Simulation summary

Task: estimate the GGA-PBEsol result for trigonal C1 Mo1 N2 Ru2 in No. 156.
Answer: density 9.388 g/cc, nearest-neighbor distance averaged over all atoms 2.028 Å, length of lattice vector a 3.153 Å, c-axis lattice parameter 6.945 Å and ⟨d_NN⟩ (Ru site, 6-fold coordination) 2.175 Å

Task: estimate the PET-MAD-S 1.6 (machine-learned potential) result for tetragonal Al1 In2 Sb3 in No. 119.
Answer: c44 30.14 GPa, Poisson's ratio ν_H in the Hill approximation 0.287, empirically predicted hardness H_V 3.408 GPa, isotropic aggregate V_P 3.808 km s⁻¹, transverse elastic wave velocity in the polycrystal 2.081 km s⁻¹ and Debye temperature from elastic constants 215.4 K